First-principles data

KBe<sub>4</sub>P<sub>3</sub> (P4/mmm) / r2SCAN meta-GGA / effective mass of electrons in the (001) plane 0.33 m0 / electron effective mass along the c axis 0.91 m0
SrF4 (C2/m) / r2SCAN meta-GGA / electron m* at 5° relative to [10−1] 2.7 m0
YAuTe<sub>2</sub> (R3m) / r2SCAN+rVV10 / effective mass of electrons in the (001) plane 0.59 m0 / electron effective mass along the c axis 0.33 m0
CaSc<sub>2</sub>VO<sub>6</sub> (P1) / r2SCAN+U / electron mass 13° off the c-axis 8.2 m0 / electron eff. mass (13° off the (100) normal) 12 m0 / electron effective mass at 19° from the normal to the ac plane 28 m0
Ni(IO<sub>3</sub>)<sub>2</sub>·2H<sub>2</sub>O (Pbca) / r2SCAN+rVV10 / electron effective mass along the b axis 0.37 m0 / electron effective mass along [100] 0.92 m0 / electron effective mass along the c axis 1.4 m0
K2BaCd2Te4 (C2/m) / r2SCAN+rVV10 / electron effective mass along the b axis 0.20 m0 / electron effective mass along a direction 3° from the reciprocal axis c* 0.25 m0 / m<sub>e</sub>* at 3° from a 0.33 m0
C<sub>8</sub>H<sub>12</sub>N<sub>2</sub>S<sub>2</sub>Zn<sub>2</sub> (Cmc2<sub>1</sub>) / r2SCAN+rVV10 / electron effective mass along the c axis 3.0 m0 / electron effective mass along the b axis 4.1 m0
CeBrCl<sub>2</sub> (P2<sub>1</sub>/m) / r2SCAN+U / electron effective mass along the b axis 29 m0
NaMn<sub>2</sub>Mo<sub>2</sub>O<sub>10</sub>H<sub>3</sub> (C2/m) / r2SCAN+U / electron mass 2° off the c-axis 5.7 m0 / electron effective mass along the b axis 14 m0 / electron eff. mass (2° off the (100) normal) 20 m0
C<sub>7</sub>H<sub>16</sub>AgB<sub>11</sub>N<sub>4</sub> (P-1) / r2SCAN+rVV10 / electron m* at 2° relative to [10−1] 3.8 m0 / electron m* at 8° relative to [101] 12 m0
CaFe2(PO4)2 (C2/c) / r2SCAN+U / electron effective mass along the b axis 6.4 m0 / electron eff. mass (15° off the (100) normal) 10 m0 / electron mass 15° off the c-axis 24 m0
Li8AmO6 (R-3) / r2SCAN meta-GGA / effective mass of electrons in the (001) plane 34 m0 / electron effective mass along the c axis 37 m0
C<sub>16</sub>H<sub>22</sub>N<sub>8</sub>NiO<sub>10</sub> (P-1) / r2SCAN+rVV10 / m<sub>e</sub>* at 12° from a 3.7 m0 / electron m* at 13° relative to [01−1] 18 m0 / electron m* at 20° relative to [111] 26 m0
calcium scandium oxide (CaSc<sub>2</sub>O<sub>4</sub>) (Pnma) / r2SCAN meta-GGA / electron effective mass along the b axis 0.65 m0 / electron effective mass along the c axis 1.3 m0 / electron effective mass along [100] 2.0 m0
Tl<sub>2</sub>PaBr<sub>6</sub> (P2<sub>1</sub>/c) / r2SCAN+rVV10 / electron effective mass along a direction 3° from the reciprocal axis c* 15 m0 / electron effective mass along the b axis 16 m0 / m<sub>e</sub>* at 3° from a 19 m0
CsCr<sub>5</sub>S<sub>8</sub> (C2/m) / r2SCAN meta-GGA / electron m* at 24° relative to [101] 0.47 m0 / electron effective mass along the b axis 5.9 m0 / electron m* at 15° relative to [10−1] 42 m0